DFT results

According to r2SCAN, Ca$_{5}$MgPd$_{6}$ (space group Immm, orthorhombic) has a palladium 4d occupation number per atom of 9.7 and a centroid of the occupied Pd 4d PDOS (E$_{F}$ = 0) of -2.76 eV.

At the r2SCAN+rVV10 level, C$_{28}$H$_{22}$Cd$_{3}$O$_{20}$P$_{4}$ (space group P-1, triclinic) shows a phosphorus 3p occupation number per atom of 1.3, a band center ε_3p − E$_{VBM}$ of occupied P states of -5.54 eV, an oxygen 2p occupation number per atom of 4.9 and a band center ε_2p − E$_{VBM}$ of occupied O states of -3.27 eV.

At the r2SCAN+rVV10 level, Ba$_{2}$ZnSnSe$_{5}$ (space group Cmc2$_{1}$, orthorhombic) shows a barium 5p occupation number per atom of 6.0, a band center ε_5p − E$_{VBM}$ of occupied Ba states of -12.34 eV, a zinc 3d occupation number per atom of 10, a band center ε_3d − E$_{VBM}$ of occupied Zn states of -6.31 eV, a tin 5s occupation number per atom of 1.3 and a band center ε_5s − E$_{VBM}$ of occupied Sn states of -7.56 eV.

At the r2SCAN level, Pd2TeSe2 (space group P21/m) shows a palladium 4d occupation number per atom of 9.1, a centroid of the occupied Pd 4d PDOS (E$_{F}$ = 0) of -3.19 eV, a tellurium 5s occupation number per atom of 1.8, a centroid of the occupied Te 5s PDOS (E$_{F}$ = 0) of -11.89 eV, a tellurium 5p occupation number per atom of 4.1 and a centroid of the occupied Te 5p PDOS (E$_{F}$ = 0) of -3.73 eV.

According to r2SCAN, TaMnCoRu (space group F-43m, cubic) has a ruthenium 4d occupation number per atom of 7.4 and a centroid of the occupied Ru 4d PDOS (E$_{F}$ = 0) of -2.98 eV.

At the r2SCAN level, Ti$_{9}$Ga$_{2}$Al (space group P4/mmm, tetragonal) shows an aluminum 3p occupation number per atom of 2.6 and a centroid of the occupied Al 3p PDOS (E$_{F}$ = 0) of -2.51 eV.

According to r2SCAN, PdCu5Al6 (space group Cmmm) has a palladium 4d occupation number per atom of 9.4, a centroid of the occupied Pd 4d PDOS (E$_{F}$ = 0) of -5.03 eV, a copper 3d occupation number per atom of 9.7, a centroid of the occupied Cu 3d PDOS (E$_{F}$ = 0) of -4.60 eV, an aluminum 3p occupation number per atom of 2.5 and a centroid of the occupied Al 3p PDOS (E$_{F}$ = 0) of -4.91 eV.

At the r2SCAN level, RaUO$_{4}$ (space group Pbcm, orthorhombic) shows a uranium 6d occupation number per atom of 1.7, a band center ε_6d − E$_{VBM}$ of occupied U states of -2.93 eV, a uranium 5f occupation number per atom of 2.5, a band center ε_5f − E$_{VBM}$ of occupied U states of -1.63 eV, an oxygen 2p occupation number per atom of 4.7 and a band center ε_2p − E$_{VBM}$ of occupied O states of -1.89 eV.

According to r2SCAN, BaNi$_{4}$Ga$_{2}$ (space group P4$_{2}$/mnm, tetragonal) has a barium 5p occupation number per atom of 5.9, a centroid of the occupied Ba 5p PDOS (E$_{F}$ = 0) of -13.35 eV, a nickel 3d occupation number per atom of 8.9, a centroid of the occupied Ni 3d PDOS (E$_{F}$ = 0) of -1.83 eV, a gallium 4s occupation number per atom of 1.5 and a centroid of the occupied Ga 4s PDOS (E$_{F}$ = 0) of -6.56 eV.

According to r2SCAN+U, Han purple (BaCuSi$_{2}$O$_{6}$) (space group I4$_{1}$/acd, tetragonal) has a barium 5p occupation number per atom of 5.9, a band center ε_5p − E$_{VBM}$ of occupied Ba states of -10.59 eV, a copper 3d occupation number per atom of 9.2, a band center ε_3d − E$_{VBM}$ of occupied Cu states of -3.43 eV, a silicon 3p occupation number per atom of 0.9 and a band center ε_3p − E$_{VBM}$ of occupied Si states of -4.87 eV.

According to r2SCAN, CsGaH$_{4}$ (space group Pnma, orthorhombic) has a cesium 5p occupation number per atom of 6.0, a band center ε_5p − E$_{VBM}$ of occupied Cs states of -6.29 eV, a gallium 4s occupation number per atom of 0.9, a band center ε_4s − E$_{VBM}$ of occupied Ga states of -4.91 eV, a gallium 4p occupation number per atom of 2.1 and a band center ε_4p − E$_{VBM}$ of occupied Ga states of -0.48 eV.

At the r2SCAN+rVV10 level, Ge$_{3}$As$_{2}$Te$_{6}$ (space group R-3m, rhombohedral) shows a germanium 4s occupation number per atom of 1.9, a band center ε_4s − E$_{VBM}$ of occupied Ge states of -7.57 eV, a germanium 4p occupation number per atom of 2.2, a band center ε_4p − E$_{VBM}$ of occupied Ge states of -4.12 eV, an arsenic 4s occupation number per atom of 1.9 and a band center ε_4s − E$_{VBM}$ of occupied As states of -11.05 eV.

According to r2SCAN+rVV10, Tl$_{2}$AuCl$_{4}$ (space group P4/mmm, tetragonal) has a thallium 6s occupation number per atom of 2.0, a band center ε_6s − E$_{VBM}$ of occupied Tl states of -3.75 eV, a thallium 6p occupation number per atom of 0.8, a gold 5d occupation number per atom of 9.3, a band center ε_5d − E$_{VBM}$ of occupied Au states of -3.81 eV and a chlorine 3p occupation number per atom of 5.4.

According to r2SCAN+U, Ce4O3Cl4 (space group Pmm2) has a cerium 5d occupation number per atom of 1.4, a band center ε_5d − E$_{VBM}$ of occupied Ce states of -4.58 eV, a cerium 4f occupation number per atom of 1.2, a band center ε_4f − E$_{VBM}$ of occupied Ce states of -1.36 eV, an oxygen 2p occupation number per atom of 4.7 and a band center ε_2p − E$_{VBM}$ of occupied O states of -5.09 eV.

According to r2SCAN, Ti$_{4}$TaAl$_{3}$ (space group P4/mmm, tetragonal) has a titanium 3d occupation number per atom of 2.9, a centroid of the occupied Ti 3d PDOS (E$_{F}$ = 0) of -1.45 eV, a tantalum 5d occupation number per atom of 4.2, a centroid of the occupied Ta 5d PDOS (E$_{F}$ = 0) of -1.86 eV, an aluminum 3p occupation number per atom of 2.5 and a centroid of the occupied Al 3p PDOS (E$_{F}$ = 0) of -2.85 eV.

At the r2SCAN+rVV10 level, SiSe$_{2}$ (space group P2$_{1}$/c, monoclinic) shows a silicon 3p occupation number per atom of 2.3, a selenium 4p occupation number per atom of 4.4 and a band center ε_4p − E$_{VBM}$ of occupied Se states of -2.24 eV.

According to r2SCAN, Ti2CBi (space group P63/mmc) has a titanium 3d occupation number per atom of 2.9, a centroid of the occupied Ti 3d PDOS (E$_{F}$ = 0) of -2.48 eV, a carbon 2p occupation number per atom of 3.4, a centroid of the occupied C 2p PDOS (E$_{F}$ = 0) of -3.66 eV, a bismuth 6s occupation number per atom of 1.8 and a centroid of the occupied Bi 6s PDOS (E$_{F}$ = 0) of -11.76 eV.

At the r2SCAN+U level, Ag2Cu2AsO6 (space group C2/m) shows an arsenic 4p occupation number per atom of 1.1, a centroid of the occupied As 4p PDOS (E$_{F}$ = 0) of -6.19 eV, an oxygen 2p occupation number per atom of 5.0 and a centroid of the occupied O 2p PDOS (E$_{F}$ = 0) of -3.73 eV.

At the r2SCAN+rVV10 level, Sr$_{2}$MgBiSb (space group Cmc2$_{1}$, orthorhombic) shows a bismuth 6s occupation number per atom of 1.8, a band center ε_6s − E$_{VBM}$ of occupied Bi states of -10.03 eV, a bismuth 6p occupation number per atom of 4.9, a band center ε_6p − E$_{VBM}$ of occupied Bi states of -1.40 eV, an antimony 5s occupation number per atom of 1.8 and a band center ε_5s − E$_{VBM}$ of occupied Sb states of -8.56 eV.

At the r2SCAN level, Sr$_{3}$Ni$_{2}$Ir$_{7}$ (space group R-3m, rhombohedral) shows a nickel 3d occupation number per atom of 8.8, a centroid of the occupied Ni 3d PDOS (E$_{F}$ = 0) of -1.91 eV, an iridium 5d occupation number per atom of 8.1 and a centroid of the occupied Ir 5d PDOS (E$_{F}$ = 0) of -2.66 eV.

According to r2SCAN, Ag$_{2}$RhF$_{6}$ (space group P2$_{1}$/c, monoclinic) has a silver 4d occupation number per atom of 9.8, a centroid of the occupied Ag 4d PDOS (E$_{F}$ = 0) of -1.28 eV, a rhodium 4d occupation number per atom of 6.8, a centroid of the occupied Rh 4d PDOS (E$_{F}$ = 0) of -2.81 eV, a fluorine 2p occupation number per atom of 5.6 and a centroid of the occupied F 2p PDOS (E$_{F}$ = 0) of -4.39 eV.

At the r2SCAN level, Y$_{2}$Ir$_{3}$Ge (space group P6$_{3}$/mmc, hexagonal) shows an yttrium 4d occupation number per atom of 2.1, a centroid of the occupied Y 4d PDOS (E$_{F}$ = 0) of -2.74 eV, an iridium 5d occupation number per atom of 8.0, a centroid of the occupied Ir 5d PDOS (E$_{F}$ = 0) of -2.81 eV, a germanium 4s occupation number per atom of 1.3 and a centroid of the occupied Ge 4s PDOS (E$_{F}$ = 0) of -9.73 eV.

According to r2SCAN, Sr$_{3}$GaIrO$_{7}$ (space group Cm, monoclinic) has an oxygen 2p occupation number per atom of 5.1 and a centroid of the occupied O 2p PDOS (E$_{F}$ = 0) of -3.02 eV.

According to r2SCAN, RbBaPaO$_{4}$ (space group I4mm, tetragonal) has a rubidium 4p occupation number per atom of 5.9, a band center ε_4p − E$_{VBM}$ of occupied Rb states of -9.66 eV, a barium 5p occupation number per atom of 5.9, a band center ε_5p − E$_{VBM}$ of occupied Ba states of -11.43 eV, a protactinium 6d occupation number per atom of 1.7 and a band center ε_6d − E$_{VBM}$ of occupied Pa states of -2.83 eV.